First-principles data

## (110)-oriented rutile TiO₂ with a bare surface, etch step *TiBr + HBr(g) → *TiBr-Br + H (on 1 O) (HBr splitting its H-Br bond; once the site has reacted with 1 HBr), surface unit cell of 1.15 nm²
r²SCAN+rVV10 results
remark: other bonds change too; sensitive to the slab's thickness; the product isn't quite the equation's
difference in zero-point vibrational energy between the product and the separated reactants: 0.18 eV

## otherwise H-terminated Si(001)-(2×1) with nonrebonded SB steps, reaction GeH3* + H* → GeH2* + H2(g) (elimination from an adsorbed fragment; the group's H leaves with the other site's H) at two neighbouring atoms of a step's edge (Si-GeH3 and Si-H), surface cell area 4.73 nm²
r²SCAN+rVV10 results
remark: other bonds change too; the path's product lies well above the lowest
zero-point vibrational energy (ZPVE) correction to the reaction energy for forming the separated products: -0.15 eV

## 2×1-reconstructed Si(001), otherwise H-terminated, reaction Br* + H* → HBr(g) (recombinative desorption) at neighbouring atoms of two dimers in one row (Si-Br and Ge-H), surface cell area 2.36 nm²
r²SCAN+rVV10 results
zero-point vibrational energy (ZPVE) correction to the reaction energy for forming the separated products: -0.08 eV

## clean strained-Si (001) surface (2×1, +3.0% in-plane strain), reaction Ga (second layer) + Si (top layer) → Ga (top layer) + Si (second layer) (direct exchange between the top two layers; the two bonded atoms swap places directly, with no adatom or vacancy to help), surface cell area 2.51 nm²
r²SCAN+rVV10 results
remark: a bare dimer is flat rather than buckled in some state; on this stretched face a flat dimer may be lower; other bonds change too
ZPE contribution to the reaction energy ΔE: 0.01 eV

## amorphous phase of Zr₂Al₂O₇, reaction Al-O + H2O → Al-OH + H-O of one molecule with one Al-O bond, breaking one 1.79 Å bond picked to give a low-energy product, where the target Al has 4 bonds to O and the outgoing O has 2 to Al and 1 to Zr, the breaking one meeting the others at 112° and 135°
r²SCAN+rVV10 results
remark: a learned potential made the glass; other bonds change too; the molecule falls apart with no barrier; the attacked bond doesn't fully break
ZPE(products) − ZPE(free reactant molecule) − ZPE(empty glass): 0.15 eV

## amorphous phase of AlN, reaction Al-N + HCl → Al-Cl + H-N of one molecule with one Al-N bond, for a single typical 1.92 Å bond, target Al 4-fold coordinated by N, leaving N 4-fold by Al at 102°, 106° and 124° to the bond
r²SCAN+rVV10 results
remark: a learned potential made the glass; other bonds change too; the molecule falls apart with no barrier
ZPE(products) − ZPE(free reactant molecule) − ZPE(empty glass): 0.21 eV

## clean (110) surface of RuO₂, etch step HBr(g) → Br (on 1 Ru) + H (on 1 O) (HBr splitting its H-Br bond, starting over Ru and O), surface unit cell of 1.18 nm²
r²SCAN+rVV10 results
remark: r2SCAN+rVV10's magnetism here may be an artefact
difference in zero-point vibrational energy between the product and the separated reactants: 0.17 eV

## (101̄4) surface of NiCl₂, ligand transfer Cl* + Zn(C2H5)2 → C2H5* + ZnCl(C2H5), which hands C2H5 to a top Ni atom (originally bonded to 5 Cl), surface unit cell of 1.44 nm²
r²SCAN+rVV10 results
remark: its electronic state is in doubt
ZPE correction to the reaction energy (separated reactants → separated products): 0.01 eV

## Ru(0001) with 4.0×10¹⁴ F/cm² on its terrace, etch step *RuOF2 + *F → RuOF3(g) (the Ru is an adatom, and takes F from the terrace), surface unit cell of 1.01 nm²
r²SCAN+rVV10 results
remark: other bonds change too; the open-shell product is less sure
zero-point energy correction to the reaction energy, products separated: -0.03 eV

## Si₃₂P₄O₇₄ model of phosphosilicate glass with one phosphorus atom per eight silicon atoms, reaction Si-O + HBr → Si-Br + H-O of one molecule with one Si-O bond, for cleavage of one 1.63 Å bond selected for a low transition-state energy, where the attacked Si has 4 O neighbors and the departing O has 2 Si neighbors, with an Si–O–Si angle of 126°
r²SCAN+rVV10 results
remark: the glass is a bond-switching model; the attacked bond doesn't fully break
ZPE(products) − ZPE(free reactant molecule) − ZPE(empty glass): 0.14 eV

## clean Ge(100)-p(2×2) with buckled dimers, etch step Cl2(g) → 2 Cl (each on 1 Ge) (Cl2 breaking its Cl-Cl bond), surface unit cell of 1.28 nm²
r²SCAN+rVV10 results
difference in zero-point vibrational energy between the product and the separated reactants: 0.03 eV

## fluorinated m-HfO₂(1̄11) with 18.3 F/nm², ligand transfer F* + AlCl(CH3)2 → Cl* + AlF(CH3)2, which hands Cl to a top Hf atom (originally bonded to 5 F and 3 O; already with 1 Cl in place of as many F), surface unit cell of 1.31 nm²
r²SCAN+rVV10 results
remark: the ligand ends on another atom; the starting surface has a lower form; the surface is metastable, as it has a lower form
ZPE correction to the reaction energy (separated reactants → separated products): -0.01 eV

## (110) surface of RuAl with 1.0 terrace F per nm², etch step *AlF + *F → AlF2(g) (the Al is an adatom, and takes F from the terrace), surface unit cell of 1.00 nm²
r²SCAN+rVV10 results
remark: r2SCAN+rVV10's magnetism here may be an artefact; the open-shell product is less sure
zero-point energy correction to the reaction energy, products separated: -0.04 eV

## bare In₀.₅Ga₀.₅P(110) surface, reaction Ga(CH3)3(g) → Ga(CH3)2* + CH3* (dissociative adsorption; Ga(CH3)2 goes to the P atom and CH3 to the Ga atom) at two bonded surface atoms (bare Ga and bare P), surface cell area 1.36 nm²
r²SCAN+rVV10 results
remark: one random arrangement of the alloy
zero-point vibrational contribution to the energy of reaction, with the separated reactants as the zero of energy and the product as the final state: 0.07 eV

## otherwise hydrogen-terminated 4H-SiC(0001̄) surface with steps one bilayer high, reaction Br* + H* → HBr(g) (recombinative desorption) at an atom of a step's edge and the lower terrace's nearest (Si-Br and C-H), surface cell area 2.62 nm²
r²SCAN+rVV10 results
remark: other bonds change too
zero-point vibrational energy (ZPVE) correction to the reaction energy for forming the separated products: -0.19 eV

## Re(0001) with 8.6×10¹⁴ F/cm² on its terrace, etch step *ReF3 + *F → ReF4(g) (the Re is an adatom, and takes F from the terrace), surface unit cell of 1.05 nm²
r²SCAN+rVV10 results
remark: the open-shell product is less sure
zero-point energy correction to the reaction energy, products separated: -0.02 eV

## amorphous Si3N4 with 4.3 NH2 and 4.3 NH per nm², etch step (*N)2SiF2 + HF(g) → (*N)SiF3 + *NH (HF breaking the Si-N back bond; once the site has reacted with 1 HF), at the Si that starts bonded to F at 1.59, F at 1.61, N at 1.73 and N at 1.75 Å, whose 1.73 Å bond breaks, 1.16 nm² cell
r²SCAN+rVV10 results
remark: its edge-sharing tetrahedra may be unusually reactive; one patch of a glass that a learned potential made; one site of one small amorphous model; the surface is metastable, as it has a lower form
zero-point energy difference, product minus isolated reactants: 0.14 eV

## fluorinated rutile SnO2(110), with 4.7 terminal F and 4.7 bridging F per nm², etch step *SnF + *O + HF(g) + HF(g) → *SnF-F + *O-H + HF(g) (HF splitting its H-F bond over SnF and O, with a second HF as the proton's relay), 1.29 nm² supercell
r²SCAN+rVV10 results
remark: other bonds change too; sensitive to the slab's thickness; the product isn't quite the equation's
ZPE correction to the reaction energy (separated reactants → separated products): 0.14 eV

## OH-terminated α-cristobalite SiO₂(101), 4.9 single SiOH/nm², reaction O-WF5* + NH3 → O-WF4(NH2)* + HF (co-reactant's ligand exchange; following O-H* + WF6 → O-WF5* + HF; the grafted W is bonded to one O of the surface), surface cell area 1.63 nm²
r²SCAN+rVV10 results
remark: other bonds change too
ZPE correction to the reaction energy, separated reactants → separated products: -0.02 eV

## amorphous phase of HfAl₂O₅, reaction Hf-O + HF → Hf-F + H-O of one molecule with one Hf-O bond, at one representative 2.23 Å Hf–O bond, attacked Hf coordinated by 5 O, leaving O by 1 Al and 2 Hf at 100° and 140° to that bond
r²SCAN+rVV10 results
remark: a learned potential made the glass; other bonds change too; the molecule falls apart with no barrier
ZPE(products) − ZPE(free reactant molecule) − ZPE(empty glass): 0.13 eV

## amorphous phase of ZrSiO₄, reaction Zr-O + H2O → Zr-OH + H-O of one molecule with one Zr-O bond, single typical site: bond length 2.12 Å, Zr under attack with 7 O neighbors, departing O with 3 Zr neighbors and angles to the bond of 109° and 132°
r²SCAN+rVV10 results
remark: a learned potential made the glass; other bonds change too; the attacked bond doesn't fully break; includes a lasting rearrangement of the glass
ZPE(products) − ZPE(free reactant molecule) − ZPE(empty glass): 0.11 eV

## clean Si(001)-2×1, reaction Sn (adatom) + Si (top layer) → Sn (top layer) + Si (adatom) (an adatom's exchange into the top layer), 2.36 nm² cell
r²SCAN+rVV10 results
remark: a bare dimer is flat rather than buckled in some state
ZPE contribution to the reaction energy ΔE: 0.00 eV

## Mo(110) with 3.6×10¹⁴ F/cm² on its terrace, etch step *MoF3 + *F → MoF4(g) (the Mo is an adatom, and takes F from the terrace), surface unit cell of 1.12 nm²
r²SCAN+rVV10 results
remark: the open-shell product is less sure
zero-point energy correction to the reaction energy, products separated: -0.04 eV

## hydroxylated α-Al2O3(1-102), with 4.1 terminal OH and 4.1 bridging OH per nm², etch step *Al + *OH + HBr(g) → *Al-Br + H2O(g) (HBr turning OH into H2O), 1.22 nm² cell
r²SCAN+rVV10 results
ZPE correction to the reaction energy (separated reactants → separated products): 0.06 eV